- bare Ru(0001), reaction RuO4 → RuO3* + O* at a full inhibitor layer of acetylacetone (enol) (bound by Hacac → C5H7O2* + ½ H2; 2.5 per nm²), 1.57 nm² cell, gas at 10 Pa: transition-state theory on rev-vdW-DF2//r2SCAN+rVV10 (remark: not checked against measurements; its electronic state is in doubt; the inhibitors move aside, over an unknown barrier; with estimated vibrations) base-10 logarithm of the per-site net rate in s⁻¹ at 150 °C, assuming no competing reactions 4.3, base-10 logarithm of the per-site net rate in s⁻¹ at 250 °C, assuming no competing reactions 4.3, base-10 logarithm of the per-site net rate in s⁻¹ at 350 °C, assuming no competing reactions 4.2
- otherwise H-covered Si(110), band of the bend of SiH bonded to three Si (6 modes per cell) at the reacting site before the step SiH2Cl* → SiH* + HCl(g) (at two bonded surface atoms (Si-SiH2Cl and Si-H)), 1.3 nm² cell: rev-vdW-DF2 (remark: not checked against measurements) integrated IR absorption intensity per cell, polarised along the surface normal 3.3 km/mol
- one H atom captured in an O vacancy in a-InGaZnO_x (In:Ga:Zn = 4:1:1), site average: r2SCAN meta-GGA (remark: a learned potential made the glass; not checked against measurements; the RPA puts such levels lower in energy; leaves out sites that trap nothing, so probably too deep for the whole film; some of its traps are shallow in r2SCAN, and may ionise in a larger cell) transition level ε(+/-) measured down from the CBM -1.15 eV, depth of the ε(+1/-1) transition level below the CBM, after any downhill hop at each charge -1.20 eV
- a-InGaZnO4 at a low density of 4.75 g/cm³, O vacancy (charge +1; the missing O was bonded to 1 In and 1 Ga; nearest metals Ga at 1.9 Å, In at 1.9 Å, In at 3.2 Å, Zn at 3.5 Å and Zn at 3.9 Å): r2SCAN meta-GGA (remark: not checked against measurements; a learned potential made the glass; this form is never the stable one in HSE06) root-mean-square width of the entire electron spin resonance spectrum arising from indium, gallium and hydrogen hyperfine interactions 157.4 mT, root-mean-square width of the entire electron spin resonance spectrum arising from indium, gallium and hydrogen hyperfine interactions (neglecting the nucleus that broadens it most) 40.0 mT, participation ratio P of the spin distribution (~170-atom cell, whole cell = 1) 0.049